Calculated properties

## Al(N(CH3)2)2(iPr-amd) adsorbed on Al/Co-terminated CoAl(110), iPr-amd: N,N'-diisopropylacetamidinate
rev-vdW-DF2 results
shortest Al-Co distance (adsorbate Al, surface Co): 2.69 Å
minimum Al(ads)-Al(surf) bond distance: 3.05 Å
shortest N-Al distance (adsorbate N, surface Al): 2.04 Å
Al-C bond length of the adsorbed species: 2.46 Å
longest C–C bond in the adsorbed species: 1.54 Å
longest Al–N bond in the adsorbed species: 2.12 Å

## N on O's site in amorphous InGaZnO4, charge -1, as a nitride ion, with N bonded to Zn at 1.89 Å, Zn at 1.89 Å, Zn at 1.99 Å, In at 2.07 Å
r2SCAN meta-GGA results
remark: a learned potential made the glass
highest harmonic vibrational frequency of the defect atoms (host fixed): 678 cm^-1
Bader charge of that N: -1.47 e

## (2×1)-reconstructed Si(100) surface with each dimer atom capped by a single H, band of the bend of CH bonded to two C and Hf (mixed with the C-C stretch of CH bonded to two C and Hf; the highest in wavenumber of 6 such; 2 modes per cell) at the reacting site after the step Si-H* + HfCp(NMe2)3 → Si-Hf(C5H5)(NMe2)2* + HNMe2, cell covering 1.2 square nanometres
DFT (PBEsol) results
remark: the product may have lower forms
harmonic band position averaged over modes with intensities as weights: 1424 cm^-1

## adsorbed tungsten atom on the (310) facet of bcc tungsten, ideal truncation of the bulk crystal
r2SCAN meta-GGA results
remark: not checked against measurements
Vineyard attempt frequency along [001]: 3.1 THz
imaginary frequency of the transition state for diffusion along [001] (absolute value): 1.5 THz

## hexagonal zirconium in #194, Ta replacing Zr at the I2 fault, (0001) plane,
r2SCAN meta-GGA results
remark: this method missed its lab check
change in fault energy per 1% of sites, estimated for a dilute random solid solution: -8.4 mJ/m²

## hexagonal Lu5Si3 in #193, crystal structure from r2SCAN
DFT (PBEsol) results
a-axis ρ₀λ figure of merit in the constant-mean-free-path approximation: 36.4 ×10⁻¹⁶ Ω m²
ρ₀λ product along c (constant mean free path approximation): 30.2 ×10⁻¹⁶ Ω m²
resistivity × mean free path (constant MFP, based on direction-averaged conductivity): 34.1 ×10⁻¹⁶ Ω m²

## alpha-aluminium trifluoride in #167, germanium substitutional on aluminum
DD-RSH-CAM results
dNN(Ge–F) at q = +1: 1.75 Å
Ge off-site displacement, q = +1: 0.00 Å
dNN(Ge–F) at q = -1: 2.10 Å
Ge off-site displacement, q = -1: 0.01 Å

## a-In–Ga–Zn–O with cation ratio In:Ga:Zn = 1:1:4, In atom (neighbours O at 2.13, 2.15, 2.18, 2.22, 2.32 and 2.36 Å; nearest metal Ga at 2.89 Å), quenched structure 4, no defects
r²SCAN ΔSCF results
remark: not checked against measurements; a learned potential made the glass
indium 3d core-level binding energy minus its mean value in the film without defects: -0.01 eV

## wurtzite aluminium nitride, aluminum-site vacancy, charge 0, spin 3/2, about C3v symmetry, nucleus: N with 3 Al at 1.86 to 1.88 Å, with the most spin, mean of 3 alike
r²SCAN on HSE06 geometries results
CQ(¹⁴N): 4.56 MHz
N↑ − N↓ in the atom's Voronoi cell: 0.690 electrons

## the gas-phase dissociation Nb(NtBu)Cl3 → Nb(NtBu)Cl2 + Cl
PBE0-D3(BJ)//ωB97X-D3(BJ) results
remark: not checked against measurements
bond dissociation energy at 0 K: 4.57 eV

## bcc Mo Σ5 (210)[001] symmetrical tilt grain boundary with Zr impurity, area per solute atom of 0.89 nm²
DFT (PBEsol) results
remark: the same calculation in r2SCAN missed its lab check
minimum segregation energy over all sites, relative to a substitutional site in bulk Mo (negative if bound): -0.66 eV

## hydroxylated monoclinic ZrO2(-111) facet bearing 4.5 bridging OH groups per square nanometer, reaction O-H* + HfCl4 → O-HfCl3* + HCl at a full inhibitor layer of (dimethylamino)trimethylsilane (bound by SiMe3(NMe2) + H* → SiC3H9* + C2H7N; 3.0 per nm²), 1.33 nm² surface unit cell, gas-phase pressure of 10 Pa
transition-state theory on ωB97M-V//r²SCAN+rVV10 results
remark: not checked against measurements; a higher saddle may lie on the way; from a constrained structure, not a true saddle; the true top may be higher; with estimated vibrations
log10 of the first-order rate constant for reaction of the adsorbed species, in s⁻¹, at 250 °C: 3.9

## cyclic CH2CH2CH2CH2CHCH adsorbed on Si-terminated Mo3Si(110)
rev-vdW-DF2 results
longest C–C bond in the adsorbed species: 1.53 Å

## otherwise clean Si0.25Ge0.75(001)-(2×1) coherently strained to Si (−3.0% strain), reaction Cl* + H* → HCl(g) (recombinative desorption) at neighbouring atoms of two dimers in one row (Si-Cl and Si-H), cell cross-section 2.36 nm² parallel to the surface
transition-state theory on RPBE//r²SCAN+rVV10 results
remark: r2SCAN+rVV10 missed its lab check on barriers; a state with two lone dangling bonds may have a lower, spin-polarized form; one random arrangement of the alloy; the products lie above the transition state; the saddle may be that of another motion
log10 of the rate constant in s⁻¹ at 300 °C: -3.7
log10 of the rate constant in s⁻¹ at 400 °C: -1.0
log10 of the rate constant in s⁻¹ at 500 °C: 1.0

## bare α-quartz SiO2(0001), closed by siloxane bridges, band of the antisymmetric Si-O stretch of O bonded to Hf and two Si (the higher in wavenumber of 2 such; one mode per cell) at the reacting site after the step HfCl4 → HfCl3* + Cl*, 1.4 nm² cell
r²SCAN+rVV10 results
remark: the product may have lower forms
average bond length for the stretching mode: 1.629 Å
Cartesian interatomic force constant along the bond: 24.7 eV/Å²
proportion of the band due to the named motion: 72 %

## cubic diamond (carbon), migration of the gold interstitial, path: the lowest for long-range travel, charge +1
DFT (PBEsol) results
remark: the same calculation in r2SCAN missed its lab check
lowest eigenvalue of the saddle-point elastic dipole tensor relative to the orientation-averaged ground state (positive for lattice expansion): -27.8 eV
intermediate principal value of the saddle-point elastic dipole tensor relative to the orientation-averaged ground state (positive = expansive): 10.9 eV
ΔP_max, largest principal elastic dipole of the transition state after subtracting the orientation-averaged ground-state dipole (positive for dilatation of the crystal): 22.5 eV

## bulk Cu in Fm-3m, etch reaction Cu(s) + Hhfac(g) → Cu(hfac)(g) + 0.5 H2(g)
RPBE//r²SCAN+rVV10 results
remark: only r2SCAN+rVV10 has a lab check's verdict
overall ΔE per removed atom: 1.74 eV

## interstitial H near the interface of ZrO2/SiO2 on Si(001), upper (001) Si/SiO2 face, interface 1, 6.5 Å into Si, bonded to 2 Si (charge +1) or 1 Si (charge -1)
HSE06 hybrid DFT results
remark: one site in one model; a metastable level; this method missed its lab check; includes rebonding
vertical transition level relative to the Si valence band maximum, q = -1 → 0: 0.32 eV
relaxation energy after the vertical transition from charge -1 to 0: 0.36 eV
offset ΔQ of the potential energy minima in the configuration coordinate diagram, 0/-1: 5.0 amu^½ Å

## gas-phase abstraction Ru(dmbd)(CO)3 + OH → Ru(CH3C(CH2)C(CH2)CH2)(CO)3 + H2O, dmbd: 2,3-dimethylbutadiene
PBE0-D3(BJ)//ωB97X-D3(BJ) results
remark: the same calculation in ωB97M-V missed its lab check on transition metals' reaction enthalpies
ΔH of reaction at 298 K: -102.4 kJ mol⁻¹

## gaseous SiBr(OMe)3, name: bromotrimethoxysilane
binary-encounter-Bethe (BEB) theory on Hartree-Fock orbitals with an ωB97M-V threshold results
remark: not checked against measurements
peak value of the total electron ionisation cross-section Q_ion: 18.4 Å²
electron energy at the ionization cross section maximum: 80 eV

## amorphous In-Ga-Zn oxide (In:Ga:Zn = 2:2:1), O atom (bonded to 1 In, 1 Ga and 2 Zn; 3.51 Å from the defect) at interstitial H (charge -1; as H on metal; nearest metals Ga at 1.6 Å, Ga at 2.4 Å, Zn at 2.5 Å, Zn at 3.0 Å and In at 3.5 Å)
r2SCAN meta-GGA results
remark: such values missed their lab check; a learned potential made the glass; usually not the lowest form at this charge; includes a lasting rearrangement of the glass
¹⁷O QCC (C_Q): 2.24 MHz
quadrupolar asymmetry: 0.17

## a free-standing (001) film of 8 cation layers cut from polar orthorhombic (Pca21) HfO2, polar axis c, in-plane lattice relaxed, with areas as cut, bare, faces named by its polarization as cut
r²SCAN+rVV10 results
remark: not checked against measurements; the film left that phase as it relaxed, and what it became depends on the search
layer-averaged cation Bader charge (cation layer 1, numbered from the positive face of the polarisation): 2.59 e
layer-averaged cation Bader charge (cation layer 2, numbered from the positive face of the polarisation): 2.65 e
layer-averaged cation Bader charge (cation layer 3, numbered from the positive face of the polarisation): 2.65 e
layer-averaged cation Bader charge (cation layer 4, numbered from the positive face of the polarisation): 2.65 e
layer-averaged cation Bader charge (cation layer 5, numbered from the positive face of the polarisation): 2.65 e
layer-averaged cation Bader charge (cation layer 6, numbered from the positive face of the polarisation): 2.65 e

## GaAs(100)-(2×2), ending in As dimers with one H each, etch step *AsH + HBr(g) → Br (on 2 Ga) + *AsH-H (HBr splitting its H-Br bond), simulation cell with a 1.28 nm² cross-section parallel to the surface
rev-vdW-DF2//r²SCAN+rVV10 results
remark: not checked against measurements
activation energy from the adsorbed state: 0.62 eV
apparent activation barrier relative to the separated reactants: 0.30 eV
activation energy of the reverse reaction: 1.17 eV
overall activation energy, taken as the largest climb from any state to a later one: 0.62 eV

## one additional C atom incorporated in an amorphous Ti42Si8N50 matrix, mean across simulation boxes, uncorrected for zero-point motion
PBEsol on rescaled r²SCAN geometries results
remark: not checked against measurements; the glass itself settled at a saddle, which makes this unsure; for H in metallic glasses such barriers are mostly above the measured ones; a learned potential made the glass
activation energy of permeation (per atom, from diamond): 2.90 eV